Calculated properties

| Crystal | Case | Functional | Remark | Passivation reaction energy (negative if exothermic) exchanging atoms with N2 molecules and Si (Fermi level at mid-gap of Si) [eV] |
|---|---|---|---|---|
| SiO2 on Si(110) | Si dangling bond (backed by three Si, a centre of the Pb family) with N in place of the Si near the interface, 0.8 Å into the Si from interface 2 | r2SCAN | one site in one model; not checked against measurements | -1.49 |